Simulation summary

CoS2 [Pa-3] | DFT (r2SCAN) | lattice parameter a 5.523 angstrom | theoretical density 4.850 g/cm3 | nearest-neighbor distance averaged over all atoms 2.166 angstrom | mean interatomic distance between sulfur and its 4 nearest neighbouring atoms 2.263 angstrom [measured: a = 5.52 Å (pyrite type), density = 4.8213 g/cm³ (300 K)]
Li4ZnN2 [C2/m] | DFT-PBEsol | lattice parameter a 6.242 angstrom | b 3.603 angstrom | c-axis lattice parameter 6.670 angstrom | theoretical density 2.822 g/cm3 | nearest-neighbor distance averaged over all atoms 1.955 angstrom | mean interatomic distance between zinc and its 2 nearest neighbouring atoms 1.829 angstrom
ordered AlP₀.₅As₀.₅ [C222, No. 21], Si_As defect (site 1 of 2), substituted fraction x = 1/12 | DFT (r2SCAN) | lattice parameter a 5.606 angstrom | b 16.69 angstrom | c-axis lattice parameter 5.568 angstrom | ⟨d_NN⟩ (dopant site, 4-fold coordination) 2.432 angstrom | ΔV/V (per-atom volumes) 0.161 %
rock-salt TiC [Fm-3m], Ag substituting for Ti, 1 in 16 | DFT (r2SCAN) | lattice parameter a 4.345 angstrom | ⟨d_NN⟩ (dopant site, 6-fold coordination) 2.256 angstrom | ΔV/V (per-atom volumes) 1.176 %
A15 V3Ir [Pm-3n], Pb substituting for V, 1 in 24 | DFT (r2SCAN) | lattice parameter a 4.790 angstrom | ⟨d_NN⟩ (dopant site, 14-fold coordination) 2.853 angstrom | ΔV/V (per-atom volumes) 2.161 %
4H-Ag [P6₃/mmc, No. 194], Li_Ag defect (site 2 of 2), substituted fraction x = 1/36 | DFT (r2SCAN) | lattice parameter a 2.899 angstrom | c-axis lattice parameter 9.485 angstrom | ⟨d_NN⟩ (dopant site, 12-fold coordination) 2.882 angstrom | ΔV/V (per-atom volumes) -0.358 %
La₃Ag₂Al₄, (001) film, film thickness ~8 Å, plane indexed on the ordered lattice | DFT-PBEsol | lattice parameter a 4.681 angstrom | b 11.15 angstrom | nearest-neighbor distance averaged over all atoms 2.853 angstrom | height difference Δz between the highest and lowest atoms 5.630 angstrom
RuAgCuO4 [Imma] | DFT (r2SCAN) | lattice parameter a 5.612 angstrom | b 6.010 angstrom | c-axis lattice parameter 10.05 angstrom
LuCuIn [P31m, No. 157], Ca_Lu defect, substituted fraction x = 1/9 | DFT (r2SCAN) | lattice parameter a 7.409 angstrom | c-axis lattice parameter 3.783 angstrom | ⟨d_NN⟩ (dopant site, 11-fold coordination) 3.130 angstrom | ΔV/V (per-atom volumes) 0.937 %
ordered MoAs₀.₇₅P₀.₂₅ [Pm, No. 6], Si_As defect (site 1 of 3), substituted fraction x = 1/12 | DFT (r2SCAN) | lattice parameter a 5.912 angstrom | b 3.343 angstrom | c-axis lattice parameter 6.371 angstrom | ⟨d_NN⟩ (dopant site, 8-fold coordination) 2.612 angstrom | ΔV/V (per-atom volumes) -0.603 %
OII-HfO₂, Co_Hf defect, x_Co = 12.5% | DFT (r2SCAN) | lattice parameter a 5.545 angstrom | b 3.325 angstrom | c-axis lattice parameter 6.404 angstrom | ⟨d_NN⟩ (dopant site, 9-fold coordination) 2.298 angstrom | ΔV/V (per-atom volumes) -0.748 %
CaY₂ZrP₄ [P2/m, No. 10] | DFT (r2SCAN) | lattice parameter a 6.818 angstrom | b 3.951 angstrom | c-axis lattice parameter 6.895 angstrom
GeSb2Te4 [Cm] | rev-vdW-DF2 | lattice parameter a 7.366 angstrom | b 4.248 angstrom | c-axis lattice parameter 14.41 angstrom | theoretical density 6.178 g/cm3 | nearest-neighbor distance averaged over all atoms 2.987 angstrom | mean interatomic distance between antimony and its 6 nearest neighbouring atoms 3.096 angstrom [measured: GeSb2Te4 (stable, layered, R-3m): density = 6.467 g/cm³ (calculated from lattice parameters)]
BaTa₂O₆ [P3̄1m, No. 162] | hybrid DFT (HSE06) | lattice parameter a 5.347 angstrom | c-axis lattice parameter 5.695 angstrom | theoretical density 7.010 g/cm3 | nearest-neighbor distance averaged over all atoms 2.068 angstrom | mean interatomic distance between tantalum and its 6 nearest neighbouring atoms 1.986 angstrom [measured: BaTa2O6 (hexagonal, P6/mmm): density = 7.65 g/cm³ (experimental density)]
Ta₃B₄ [Immm, No. 71], Cu_Ta defect (7-fold site), substituted fraction x = 1/15 | DFT (r2SCAN) | lattice parameter a 3.110 angstrom | b 3.291 angstrom | c-axis lattice parameter 13.98 angstrom | ⟨d_NN⟩ (dopant site, 7-fold coordination) 2.389 angstrom | ΔV/V (per-atom volumes) -0.804 %
CoAuIn₃ [P3m1, No. 156] | DFT (r2SCAN) | lattice parameter a 4.517 angstrom | c-axis lattice parameter 5.527 angstrom
ordered Hf₀.₅Ti₁.₅CN [R3m, No. 160] | DFT (r2SCAN) | lattice parameter a 3.094 angstrom | c-axis lattice parameter 30.12 angstrom | theoretical density 7.465 g/cm3 | nearest-neighbor distance averaged over all atoms 2.160 angstrom | min. internuclear distance 2.127 angstrom
AlB2-type TaB2 [P6/mmm], Ag substituting for Ta, 1 in 24 | DFT (r2SCAN) | lattice parameter a 3.086 angstrom | c-axis lattice parameter 3.334 angstrom | ⟨d_NN⟩ (dopant site, 12-fold coordination) 2.468 angstrom | ΔV/V (per-atom volumes) 0.561 %
Pd₇Cu₄Ga [P3̄m1, No. 164] | DFT (r2SCAN) | lattice parameter a 4.268 angstrom | c-axis lattice parameter 10.44 angstrom | theoretical density 10.78 g/cm3 | nearest-neighbor distance averaged over all atoms 2.510 angstrom | min. internuclear distance 2.453 angstrom
BaLa₂Co [P3̄m1, No. 164] | DFT-PBEsol | lattice parameter a 4.058 angstrom | c-axis lattice parameter 9.645 angstrom | theoretical density 5.723 g/cm3 | nearest-neighbor distance averaged over all atoms 3.070 angstrom | mean interatomic distance between cobalt and its 6 nearest neighbouring atoms 2.740 angstrom
Hf₂CoNiSi₂ [R3m, No. 160], Ge_Si defect (next to 3 Co and 1 Ni), substituted fraction x = 1/8 | DFT (r2SCAN) | lattice parameter a 4.083 angstrom | c-axis lattice parameter 19.95 angstrom | ⟨d_NN⟩ (dopant site, 4-fold coordination) 2.531 angstrom | ΔV/V (per-atom volumes) 0.499 %
Au5In [R32] | DFT (r2SCAN) | lattice parameter a 5.031 angstrom | c-axis lattice parameter 14.91 angstrom
Sr4SbAs [P4/mmm], Y substituting for Sr, 1 in 16 | DFT (r2SCAN) | lattice parameter a 5.354 angstrom | c-axis lattice parameter 7.622 angstrom | ⟨d_NN⟩ (dopant site, 10-fold coordination) 3.549 angstrom | ΔV/V (per-atom volumes) -1.658 %
Co₂B [I4/mcm, No. 140], Zn_Co defect, substituted fraction x = 1/16 | DFT-PBEsol | lattice parameter a 4.936 angstrom | c-axis lattice parameter 4.174 angstrom | ⟨d_NN⟩ (dopant site, 15-fold coordination) 2.471 angstrom | ΔV/V (per-atom volumes) 1.085 %
Ru₆NiAl₇ [R3̄, No. 148], Si_Al defect (next to 1 Ni and 7 Ru), substituted fraction x = 1/14 | DFT (r2SCAN) | lattice parameter a 11.09 angstrom | c-axis lattice parameter 5.121 angstrom | ⟨d_NN⟩ (dopant site, 8-fold coordination) 2.516 angstrom | ΔV/V (per-atom volumes) -0.658 %
Sr2Ir2GaSi [P4mm], Al substituting for Si, 1 in 4 | DFT (r2SCAN) | lattice parameter a 4.277 angstrom | c-axis lattice parameter 7.716 angstrom | ⟨d_NN⟩ (dopant site, 4-fold coordination) 2.478 angstrom | ΔV/V (per-atom volumes) 1.282 %
ordered Nb₀.₅Ta₁.₅C [C2/m, No. 12] | DFT (r2SCAN) | lattice parameter a 9.906 angstrom | b 6.240 angstrom | c-axis lattice parameter 7.325 angstrom | theoretical density 13.13 g/cm3 | nearest-neighbor distance averaged over all atoms 2.192 angstrom | conventional unit cell angle β 132.5 °
Mg₃La₃Au₂In [P31m, No. 157], Al_Mg defect, substituted fraction x = 1/9 | DFT (r2SCAN) | lattice parameter a 7.743 angstrom | c-axis lattice parameter 4.520 angstrom | ⟨d_NN⟩ (dopant site, 12-fold coordination) 3.290 angstrom | ΔV/V (per-atom volumes) -0.679 %
HfPd₄Al₃ [R3̄m, No. 166], Ta_Hf defect, substituted fraction x = 1/4 | DFT (r2SCAN) | lattice parameter a 4.407 angstrom | c-axis lattice parameter 21.71 angstrom | ⟨d_NN⟩ (dopant site, 14-fold coordination) 2.885 angstrom | ΔV/V (per-atom volumes) -0.533 %
HfNi₂Si₂ [I4/mmm, No. 139], Fe_Si defect, substituted fraction x = 1/10 | DFT (r2SCAN) | lattice parameter a 3.719 angstrom | c-axis lattice parameter 9.692 angstrom | ⟨d_NN⟩ (dopant site, 5-fold coordination) 2.295 angstrom | ΔV/V (per-atom volumes) 0.449 %
Rh₅PtAl₆ [C2/m, No. 12], Ga_Al defect (next to 6 Al, 1 Pt and 7 Rh), substituted fraction x = 1/18 | DFT (r2SCAN) | lattice parameter a 4.141 angstrom | b 12.41 angstrom | c-axis lattice parameter 6.273 angstrom | ⟨d_NN⟩ (dopant site, 14-fold coordination) 2.774 angstrom | ΔV/V (per-atom volumes) 0.128 %
Cr3Si [Pm-3n], Na substituting for Cr, 1 in 24 | DFT (r2SCAN) (remark: doubtful) | lattice parameter a 4.519 angstrom | ⟨d_NN⟩ (dopant site, 14-fold coordination) 2.673 angstrom | ΔV/V (per-atom volumes) 2.615 %